Simulation summary

| Formula | Symmetry | Method | Remark | Net magnetic moment [μB per atom] |
|---|---|---|---|---|
| Cd2S2Se6Si3 | P2, #3 | r²SCAN | - | 0.00 |
| Li3N6O10Y13 | R-3m, #166 | r²SCAN | - | 0.00 |
| Ag8Ba3 | P-6m2, #187 | r²SCAN | - | 0.00 |
| Cd3Ga2O12Ti3 | P1, #1 | r2SCANh | - | 0.00 |
| F6MgPd | R-3, #148 | r²SCAN | - | 0.00 |
| NaAg3PbNiO6 | P312 | r2SCAN+U | - | 0.00 |
| Cs2Cu3O3Tl | I-4, #82 | r2SCAN+U | - | 0.00 |
| CuF6Os | P-1, #2 | r2SCAN+U | the magnetic order is undecided | 0.00 |
| Mg5Pd5Sb | P3m1, #156 | r2SCAN+rVV10 | - | 0.00 |
| BaF6Pb2 | Immm, #71 | r2SCAN+rVV10 | - | 0.00 |
| RuOCl4 | I4 | r2SCAN+rVV10 | - | 0.00 |
| As2NiZr2 | P6_3/mmc, #194 | r²SCAN | - | 0.00 |
| Mo6ReIr | Pm-3 | r²SCAN | - | 0.00 |
| AlCsO4Ti | F-43m, #216 | r²SCAN | - | 0.00 |
| CuO4Pd3 | Pmna, #53 | HSE06 | - | 0.00 |
| CaPbSe2 | I4_1/amd, #141 | r2SCAN+rVV10 | - | 0.00 |
| Ca2MgPd2 | Immm, #71 | r²SCAN | - | 0.00 |
| AgMgSb2Tm | P3m1, #156 | r2SCAN+rVV10 | 4f moments left out | 0.00 |
| Mg2MnO8Ti3 | R3m, #160 | r²SCAN | - | 0.21 |
| AlBr3Cl2SeTeY2 | Pcc2, #27 | r²SCAN | - | 0.00 |
| AlCu4Zn | Amm2, #38 | r²SCAN | - | 0.00 |
| S2Sb2Te | Pnma, #62 | r2SCAN+rVV10 | - | 0.00 |
| As3CsSi3 | Pmn2_1, #31 | r2SCAN+rVV10 | - | 0.00 |
| GeMn5O18Ti3 | Cm, #8 | r²SCAN | - | 0.00 |
| BC3NSi3 | R3m, #160 | PBEsol | - | 0.00 |
| B2NP | I-42d, #122 | r²SCAN | - | 0.00 |
| PtTe | R-3m | r2SCAN+rVV10 | - | 0.00 |
| ZnGe4Te5 | P3m1 | r2SCAN+rVV10 | - | 0.00 |
| ordered Cs0.5K0.5I | P4/mmm, #123 | r2SCAN+rVV10 | - | 0.00 |
| ordered AgW0.5Mo0.5O3 | Fm-3m, #225 | r²SCAN | - | 0.04 |
| AuBaPt2 | P6_3/mmc, #194 | r²SCAN | - | 0.00 |
| MgVO2 | I41/amd | r2SCAN+U | - | 0.00 |